First-principles data

Mg2CdZnO4 (I-42m) was studied in r2SCAN+rVV10, where its computed minimum direct energy gap equals 1.87 eV. Within DFT (r2SCAN), SmMn6Ge6 (P6/mmm) (remark: 4f moments left out) is found to have a largest local moment of 2.48 μB, a saturation magnetic polarisation Js of 0.00 T, a Fermi-level spin polarization magnitude of 0.00 % and a magnetic energy difference ΔE = E_other − EFM (lowest-energy other order) of -16 meV per magnetic atom. Within r2SCAN+rVV10, RbLiSnO2 (C2/m) is found to have a volume of 19.3 Å³/atom. Within DFT (r2SCAN), La2Zn7Ga (P-4m2) is found to have a theoretical density of 6.89 g/cm3, a signed distance to the hull of all other phases (positive above) of 14 meV/atom, a crystal binding energy relative to isolated atoms of 2.52 eV per atom and a density of states at the Fermi level of 0.53 per eV per atom.